Calculated properties

At the PBEsol ΔSCF on r2SCAN+rVV10 geometries level, an Al atom (bonded to 3 N, and to O of the surface) of intact adsorbed Al(NMe2)3 on Ru(0001) slab with an ordered (2×2) overlayer of O adatoms in threefold hcp positions (¼ monolayer) (0.99 nm⁻² coverage) (remark: not checked against measurements) shows a core-level Al 2p3/2 binding-energy shift (relative to Al bonded to 3 N in gaseous Al(NMe2)3, after adding the adsorbate-free surface's work function) of -0.30 eV.
At the ωB97X-D3(BJ) level, the reactant complex of the gas-phase ligand exchange Mo(CH2CHCH2)Cp(CO)2 + AlH3 → MoHCp(CO)2 + AlH2(CH2CHCH2) (singlet) shows a Al-C distance (bond that the reaction forms) of 3.93 Å and a Al-C Mayer bond order (bond that the reaction forms) of 0.00.
According to optB88-vdW//rev-vdW-DF2, Al-terminated θ-CuAl<sub>2</sub>(001) with an adlayer of C atoms (slab area 1.46 × 10⁻¹⁴ cm² per cell) (remark: not checked against measurements; the surface itself rearranges; at best metastable in rev-vdW-DF2) has a mean formation energy per adsorbate (12.3 per nm², against CH4(g) and H2(g)) of 2.12 eV.
At the LAK on r2SCAN geometries level, a Zn atom (bonded to 5 O; 3.30 Å from the defect) at interstitial H (charge -1; as H on metal; nearest metals In at 1.9 Å, In at 2.0 Å, Ga at 2.8 Å, Ga at 3.0 Å and In at 3.1 Å) in amorphous indium gallium zinc oxide with an atomic ratio of In:Ga:Zn = 10:1:1 (remark: such values missed their lab check; a learned potential made the glass; usually not the lowest form at this charge) shows a quadrupole coupling C_Q of ⁶⁷Zn of -21.3 MHz.
At the DFT (r2SCAN) level, a single H trapped at an O vacancy in amorphous In–Ga–O with an In:Ga cation ratio of 2:1 (averaged across sites) (remark: a learned potential made the glass; not checked against measurements; in r2SCAN it would probably ionise first at some sites) shows a lowest single-hop barrier (charge +1, H moves among the metals) of 1.72 eV and a lowest single-hop barrier (charge +1, from H on metal to a hydroxyl) of 1.23 eV.
At the hybrid DFT (HSE06) level, a S<sub>C</sub> center in 4H-silicon carbide (P6<sub>3</sub>mc) (4H polytype, C(h) site, q = 0) (remark: from a small supercell, whose images affect the defect strongly) shows a distance from S to Si (the 3 nearest Si) of 2.15 Å, a stretching force constant between S and Si (the 3 nearest Si) of 9.8 eV/Å², a distance from S to Si (the 4th nearest Si) of 2.44 Å and a stretching force constant between S and Si (the 4th nearest Si) of 1.5 eV/Å².
According to ωB97M-V//r2SCAN+rVV10, (3-dimethylaminopropyl)dimethylindium adsorbed on hydroxylated α-Al2O3(0001), with 15.3 bridging OH per nm² (undissociated, 0.73 molecules/nm²) (remark: not checked against measurements) has an adsorption energy (negative if bound) of -0.87 eV.
According to DFT (r2SCAN), B2 CuSc (Pm-3m) (remark: not checked against measurements) has a product ρλ of resistivity and mean free path (constant mean free path) of 9.32 ×10⁻¹⁶ Ω m².
At the HSE06 ΔSCF on r2SCAN+rVV10 geometries level, an N atom (bonded to 2 C and Hf, and to Hf of the surface; one of 2 alike) of intact adsorbed Hf(NMe2)4 on bare monoclinic HfO2(-111) (coverage 0.76 per nm²) (remark: not checked against measurements) shows a core-level N 1s binding-energy shift (relative to N bonded to 2 C and Hf in gaseous Hf(NMe2)4) of -0.10 eV.
At the LAK on r2SCAN geometries level, InAs (F-43m) with B replacing 3.12% of the In atoms (5.6×10²⁰ cm⁻³) (periodic doping, neutral charge state, lattice vectors held at pristine r2SCAN+rVV10 values, SOC off) (remark: not checked against measurements) shows a band velocity relative to the undoped band's (corrected for the array's band folding, conduction band, at the level that one electron per dopant would reach) of 0.93, a spectral weight kept by the unfolded band (conduction band, at the level that one electron per dopant would reach) of 73 %, a share of the band on B (conduction band, at the level that one electron per dopant would reach) of 2.1 % and a share of the band on the replaced atom before doping (conduction band, at the level that one electron per dopant would reach) of 1.9 %.
According to ωB97M-V//ωB97X-D3(BJ), the gas-phase dissociation Ti(CH2SiMe3)Cl3⁺ → Ti(CH2SiMe3)Cl2 + Cl⁺ (remark: not checked against measurements; the ion is at best metastable) has a dissociation energy at 0 K of 7.83 eV.
According to r2SCAN+rVV10 with PBEsol's Born charges and ε∞, perovskite-type SrHfO<sub>3</sub> co-doped on the Hf sublattice with 1 Ga and 1 Ta per 8 formula units (lowest arrangement found, stress-free, space group P-1, pseudocubic axes a ≤ b ≤ c, single domain at 0 K and fixed strain) (remark: this method missed its lab check) has a mean static permittivity of 31.0, a static permittivity along a of 30.9, a static permittivity along b of 29.4 and a static permittivity along c of 32.7.
At the rev-vdW-DF2 level, the band of the bend of OH bonded to Si (one mode per cell) at the reacting site after the step O-HfCl3* + H2S → O-HfCl2(SH)* + HCl (earlier: HfCl4 binds at O-H and loses Cl as HCl) on SiO<sub>2</sub>(101) (α-cristobalite, 4.9 single silanols/nm²) (computational cell 1.6 nm² in area) (remark: such values missed their lab check in r2SCAN+rVV10; the product may have lower forms) shows a harmonic wavenumber of 1006 cm-1.
According to DD-PBE0, interstitial O<sub>2</sub> in an amorphous In–Ga–Zn oxide with atomic ratio In:Ga:Zn = 5:1:6 (at a site beside a void where it rests at charge 0 as a triplet O2 molecule, with O bonded to Zn at 2.33 Å, and O bonded to In at 2.56 Å) (remark: a learned potential made the glass; not checked against measurements, and a related check on crystals missed; one site in one model; includes a lasting rearrangement of the glass) has an effective correlation energy U of 0.45 eV.
According to HSE06 on r2SCAN geometries, an H atom (neighbours Zn at 1.73 Å (which has 3 O), In at 1.95 Å (5 O); nearest O at 2.72 and 2.74 Å) at an O vacancy holding two H (charge +2; as one H on metal and a hydroxyl; the missing O was bonded to 4 In and 1 Zn; nearest metals Zn at 2.0 Å, In at 2.3 Å, In at 2.6 Å, In at 2.7 Å and In at 2.8 Å) in amorphous indium-zinc oxide (5:1 In:Zn) (remark: such values missed their lab check, which had only other elements; a learned potential made the glass) has a quadrupole coupling C_Q of ²H of 0.046 MHz and a field-gradient asymmetry η of 0.59.
At the r2SCAN on HSE06 geometries level, a Rh<sub>Ga</sub> center in IGZO (InGaZnO<sub>4</sub>) (P2/m) (Ga and Zn ordered in rows, charge +1, spin 1/2, about Cs symmetry, nucleus: Zn with 4 O at 1.96 to 2.06 Å, 3.42 Å from the atom with the most spin, mean of 2 alike) shows a quadrupole coupling eQVzz/h of ⁶⁷Zn of 18.0 MHz and a net spin on the atom (in its Voronoi cell) of 0.009 electrons.
At the DFT (r2SCAN) level, Mo_i in amorphous Ga<sub>2</sub>O<sub>3</sub> (in the 0 charge state, mean over the most stable site of each cell) (remark: this method missed its lab check; a learned potential made the glass; charge or spin leaves the guest in some cells) shows a distance from Mo to its nearest atom of 1.92 Å.
According to DFT (LDA), the tetragonal (P42/nmc) phase of HfO<sub>2</sub> doped with Sr on 3.12% of cation sites, with 1.56% of the O sites vacant for charge compensation (ε<sub>xx</sub> = ε<sub>yy</sub> = +2% referred to the polar phase's (111) plane, this phase's own lowest-energy orientation, one SQS realization, Hf<sub>31</sub>SrO<sub>63</sub>) (remark: the same calculation in r2SCAN+rVV10 missed its lab check; the tetragonal cell is distorted, and is tetragonal only on average) has a mean static permittivity (at fixed strain) of 27.5, a static permittivity normal to the film (at fixed strain, with its fourfold axis at about 55° to the film's normal) of 24.9, a lowest principal static permittivity (at fixed strain) of 20.6, a middle principal static permittivity (at fixed strain) of 26.8 and a highest principal static permittivity (at fixed strain) of 35.3.
According to rev-vdW-DF2, solid Ti(C8H11)Br3 (C8H11 has SMILES Cc1cc[c-](C)c1C) (molecular solid, space group: P-1, formula units per primitive cell: 2) (remark: this method missed its lab check on differences between like compounds) has a change in zero-point energy on sublimation of -1.4 kJ/mol.
At the RPBE//rev-vdW-DF2 level, the reaction Mo(N(CH3)2)4* → Mo(N(CH3)2)3* + N(CH3)2* on Mo(110) precovered with 24.0 B per nm² (slab area 1.75 × 10⁻¹⁴ cm² per cell) (remark: the saddle has no imaginary mode on a rigid slab; the surface itself rearranges; the search may have missed a lower arrangement of the layer; the clean surface's value is doubtful; the top lies below the separated reactants or products) shows an energy of the transition state less that on the clean surface, both relative to the gas of -0.53 eV.
At the PBE0-D3(BJ)/SMD//B3LYP-D4 level, the aqueous cleavage of the Si-Si bond of Si(SiH3)(CH3)(OH)-SiH3 (a cluster model of silicon with carbon) by HF (1 M etchant, 3 more waters treated explicitly, associative channel) (remark: this method missed its lab check; the change with temperature is unreliable) shows a log10 of the Eyring rate per bond in s⁻¹ (80 °C, 1 mol/L of etchant) of -1.8.
At the B2GP-PLYP-D3(BJ)//ωB97X-D3(BJ) level, the gas-phase dissociative ionization e⁻ + AlMe3(NCMe) → AlMe2(NCMe) + CH3⁺ + 2 e⁻ (NCMe: acetonitrile) (remark: not checked against measurements) shows a thermochemical threshold energy at 0 K of 12.91 eV.
At the PBE0-D3(BJ)//ωB97X-D3(BJ) level, the gas-phase ion-pair dissociation e⁻ + GeF<sub>4</sub> → GeF<sub>3</sub>⁺ + F⁻ + e⁻ (remark: not checked against measurements) shows a thermochemical threshold energy at 0 K of 12.01 eV.
According to B3LYP-D4/C-PCM with no outer waters, aqueous [Cu(NH3)(OH)(H2O)3]⁺ (square pyramidal, doublet) has a bond length from Cu to ammonia of 2.019 Å, a bond length from Cu to hydroxide of 1.899 Å, a shortest bond length from Cu to water of 2.070 Å and a longest bond length from Cu to water of 2.352 Å.